Computed values

Formula; Case; Theory; Remark; Result
α-cristobalite SiO2(101) with 4.9 single silanols per nm²; reaction O-H* + TiF4 → O-TiF3* + HF (first ligand exchange), 1.63 nm² cell; transition-state theory on r²SCAN+rVV10; "this method missed its lab check on barriers; the products lie above the transition state"; "common logarithm of the reaction rate in s⁻¹ per open site under 1 Torr of reactant gas at 200 °C 3.6; common logarithm of the reaction rate in s⁻¹ per open site under 1 Torr of reactant gas at 300 °C 3.0; common logarithm of the reaction rate in s⁻¹ per open site under 1 Torr of reactant gas at 400 °C 2.5; log10 of the rate constant (s⁻¹) for reaction from the adsorbed state at 100 °C 2.8; log10 of the rate constant (s⁻¹) for reaction from the adsorbed state at 200 °C 4.6; log10 of the rate constant (s⁻¹) for reaction from the adsorbed state at 300 °C 5.9"
bare GaAs(111)B-(2×2); reaction Ga(CH3)3(g) → Ga(CH3)2* + CH3* (dissociative adsorption) at two atoms of one trimer (bare As and bare As), 1.66 nm² cell; transition-state theory on rev-vdW-DF2//r²SCAN+rVV10; r2SCAN+rVV10 missed its lab check on barriers; "common logarithm of the barrier-crossing frequency per free site, in s⁻¹, from the gas at 1 Torr and 400 °C -6.4; common logarithm of the barrier-crossing frequency per free site, in s⁻¹, from the gas at 1 Torr and 550 °C -5.1; common logarithm of the barrier-crossing frequency per free site, in s⁻¹, from the gas at 1 Torr and 700 °C -4.2; log10 of the rate constant in s⁻¹ from the adsorbed state at 400 °C 2.7; log10 of the rate constant in s⁻¹ from the adsorbed state at 550 °C 4.4; log10 of the rate constant in s⁻¹ from the adsorbed state at 700 °C 5.7"
Si0.5Ge0.5(100)-2×1 with one Cl saturating the dangling bond of each dimer atom; etch step (*Ge)2(*GeCl)SiCl + HCl(g) → (*Ge)2SiCl2 + *GeHCl (HCl breaking the Si-Ge dimer bond), at the Si that starts bonded to Cl at 2.04, Ge at 2.38, Ge at 2.39 and Ge at 2.46 Å, whose 2.46 Å bond breaks, 1.22 nm² cell; transition-state theory on HSE06-D3(BJ)//r²SCAN+rVV10 with a ωB97M-V cluster correction; "r2SCAN+rVV10 missed its lab check on barriers; one random arrangement of the alloy"; "log10 of the elementary-step rate per free surface site in s⁻¹ from the gas at p = 1 Torr and T = 25 °C -26.2; log10 of the elementary-step rate per free surface site in s⁻¹ from the gas at p = 1 Torr and T = 250 °C -13.7; log10 of the elementary-step rate per free surface site in s⁻¹ from the gas at p = 1 Torr and T = 600 °C -6.9; log10 of the rate constant in s⁻¹ for reaction from the adsorbed state at 25 °C -19.4"
hydrogen-passivated Ge(100)-2×1 surface with one hydrogen atom on each dimer atom; etch step (*Ge)2(*GeH)GeH + H2(g) → (*Ge)2GeH2 + *GeH2 (H2 breaking the Ge-Ge dimer bond), 1.28 nm² cell; transition-state theory on rev-vdW-DF2//r²SCAN+rVV10; r2SCAN+rVV10 missed its lab check on barriers; "log10 of the elementary-step rate per free surface site in s⁻¹ from the gas at p = 1 Torr and T = 25 °C -25.3; log10 of the elementary-step rate per free surface site in s⁻¹ from the gas at p = 1 Torr and T = 250 °C -12.0; log10 of the elementary-step rate per free surface site in s⁻¹ from the gas at p = 1 Torr and T = 600 °C -4.8"
(0001) surface of β-Si3N4 covered by 6.0 NH2 and 6.0 NH per nm²; "reaction N-Hf(C5H5)(NMe2)2* + N2H4 → N-Hf(C5H5)(NMe2)(NHNH2)* + HNMe2 (co-reactant's ligand exchange; following N-H* + HfCp(NMe2)3 → N-Hf(C5H5)(NMe2)2* + HNMe2; the grafted Hf is bonded to one NH of the surface), 1.50 nm² cell"; transition-state theory on HSE06-D3(BJ)//r²SCAN+rVV10; r2SCAN+rVV10 missed its lab check on barriers; "common logarithm of the barrier-crossing frequency per free site, in s⁻¹, from the gas at 1 Torr and 100 °C -3.9; common logarithm of the barrier-crossing frequency per free site, in s⁻¹, from the gas at 1 Torr and 200 °C -2.7; common logarithm of the barrier-crossing frequency per free site, in s⁻¹, from the gas at 1 Torr and 300 °C -1.9; common logarithm of the barrier-crossing frequency per free site, in s⁻¹, from the gas at 1 Torr and 400 °C -1.3; log10 of the rate constant in s⁻¹ from the adsorbed state at 100 °C 0.8; log10 of the rate constant in s⁻¹ from the adsorbed state at 200 °C 3.2"
Si(111), with one H on each top Si atom; "etch step (*Si)2SiCl2 + HCl(g) → (*Si)SiCl3 + *SiH (HCl breaking the Si-Si back bond; once the site has reacted with 1 HCl), 1.15 nm² cell"; transition-state theory on HSE06-D3(BJ)//r²SCAN+rVV10; r2SCAN+rVV10 missed its lab check on barriers; "log10 of the gas-surface reaction rate per open site in s⁻¹ at 1 Torr and 25 °C, gas phase as the initial state -24.3; log10 of the gas-surface reaction rate per open site in s⁻¹ at 1 Torr and 250 °C, gas phase as the initial state -12.7; log10 of the gas-surface reaction rate per open site in s⁻¹ at 1 Torr and 600 °C, gas phase as the initial state -6.3; log10 of the rate constant (s⁻¹) from the adsorbed state at 25 °C -18.8; log10 of the rate constant (s⁻¹) from the adsorbed state at 250 °C -5.7"
hydroxylated monoclinic HfO2(001) surface with a bridging OH density of 7.6 nm⁻²; reaction O-H* + ZnEt2 → O-ZnEt* + C2H6 (first ligand exchange), 1.06 nm² cell; transition-state theory on rev-vdW-DF2//r²SCAN+rVV10; r2SCAN+rVV10 missed its lab check on barriers; "common logarithm of the barrier-crossing frequency per free site, in s⁻¹, from the gas at 1 Torr and 100 °C 3.9; common logarithm of the barrier-crossing frequency per free site, in s⁻¹, from the gas at 1 Torr and 200 °C 3.0; common logarithm of the barrier-crossing frequency per free site, in s⁻¹, from the gas at 1 Torr and 300 °C 2.4; common logarithm of the barrier-crossing frequency per free site, in s⁻¹, from the gas at 1 Torr and 400 °C 2.0; log10 of the rate constant in s⁻¹ from the adsorbed state at 100 °C 6.7; log10 of the rate constant in s⁻¹ from the adsorbed state at 200 °C 7.9"
otherwise H-covered (11-20) surface of 4H-SiC; reaction H(g) + Cl* → HCl(g) (abstraction by a radical) at a surface Si atom, a neighbouring C bears H, 1.07 nm² cell; transition-state theory on rev-vdW-DF2//r²SCAN+rVV10; r2SCAN+rVV10 missed its lab check on barriers; "common logarithm of the barrier-crossing frequency per free site, in s⁻¹, from the gas at 1 Torr and 1100 °C 4.5; common logarithm of the barrier-crossing frequency per free site, in s⁻¹, from the gas at 1 Torr and 1350 °C 4.7; common logarithm of the barrier-crossing frequency per free site, in s⁻¹, from the gas at 1 Torr and 1600 °C 4.8"
clean In0.5Ga0.5P(110) surface; "reaction AsH3(g) → AsH2* + H* (dissociative adsorption; AsH2 goes to the Ga atom and H to the P atom) at two bonded surface atoms (bare Ga and bare P), 1.36 nm² cell"; transition-state theory on ωB97M-V//r²SCAN+rVV10; "r2SCAN+rVV10 missed its lab check on barriers; one random arrangement of the alloy"; "common logarithm of the barrier-crossing frequency per free site, in s⁻¹, from the gas at 1 Torr and 400 °C -2.9; common logarithm of the barrier-crossing frequency per free site, in s⁻¹, from the gas at 1 Torr and 550 °C -1.8; common logarithm of the barrier-crossing frequency per free site, in s⁻¹, from the gas at 1 Torr and 700 °C -1.1; log10 of the rate constant in s⁻¹ from the adsorbed state at 400 °C 2.8; log10 of the rate constant in s⁻¹ from the adsorbed state at 550 °C 4.5; log10 of the rate constant in s⁻¹ from the adsorbed state at 700 °C 5.8"
clean Cu(111); etch step CH3F(g) → CH3 (on 3 Cu) + F (on 3 Cu) (CH3F breaking its C-F bond), 0.88 nm² cell; transition-state theory on r²SCAN+rVV10; not checked against measurements; "log10 of the gas-surface reaction rate per open site in s⁻¹ at 1 Torr and 25 °C, gas phase as the initial state -12.2; log10 of the gas-surface reaction rate per open site in s⁻¹ at 1 Torr and 250 °C, gas phase as the initial state -5.2; log10 of the gas-surface reaction rate per open site in s⁻¹ at 1 Torr and 600 °C, gas phase as the initial state -1.2; log10 of the rate constant (s⁻¹) from the adsorbed state at 25 °C -6.5; log10 of the rate constant (s⁻¹) from the adsorbed state at 250 °C 2.1; log10 of the rate constant (s⁻¹) from the adsorbed state at 600 °C 6.7"
clean (2×1)-reconstructed Si0.75Ge0.25(001) under −1.0% epitaxial strain, matched to Si; "reaction SiH3CH3(g) → SiH2CH3* + H* (dissociative adsorption; SiH2CH3 goes to the Ge atom and H to the Si atom) at the two atoms of one dimer (bare Si and bare Ge), 2.36 nm² cell"; transition-state theory on RPBE//r²SCAN+rVV10; "r2SCAN+rVV10 missed its lab check on barriers; one random arrangement of the alloy"; "common logarithm of the barrier-crossing frequency per free site, in s⁻¹, from the gas at 1 Torr and 400 °C -2.0; common logarithm of the barrier-crossing frequency per free site, in s⁻¹, from the gas at 1 Torr and 600 °C -1.0; common logarithm of the barrier-crossing frequency per free site, in s⁻¹, from the gas at 1 Torr and 800 °C -0.3; common logarithm of the barrier-crossing frequency per free site, in s⁻¹, from the gas at 1 Torr and 1000 °C 0.2"
bare α-MoO3(010); ligand transfer O* + NbF5 → O-NbF4* + F*, which hands F to a top Mo atom (originally bonded to 6 O), 1.29 nm² cell; transition-state theory on HSE06-D3(BJ)//r²SCAN+rVV10; "not checked against measurements; a higher saddle may lie on the way; a lower path may exist; the slab may be too thin"; "log10 of the gas-surface reaction rate per open site in s⁻¹ at 1 Torr and 150 °C, gas phase as the initial state -7.9; log10 of the gas-surface reaction rate per open site in s⁻¹ at 1 Torr and 250 °C, gas phase as the initial state -6.4; log10 of the gas-surface reaction rate per open site in s⁻¹ at 1 Torr and 350 °C, gas phase as the initial state -5.4; log10 of the rate constant (s⁻¹) from the adsorbed state at 150 °C -2.4; log10 of the rate constant (s⁻¹) from the adsorbed state at 250 °C 0.3; log10 of the rate constant (s⁻¹) from the adsorbed state at 350 °C 2.1"